Calculations on the recoil ejection of Br from the surface of HBr-modified Si(100) (3.4 HBr nm⁻² added to the bare p(2×2) buckled-dimer surface) (T = 0 K, cell area A = 1.18 nm², outward recoil ⊥ surface, outermost Br bound to 1 surface Si) with r²SCAN+rVV10 on r²SCAN geometries (remark: the same calculation in r2SCAN missed its lab check on differences between elements' cohesive energies) yield a ΔE for removal of neutral Br to infinity (all atoms frozen) of 3.78 eV.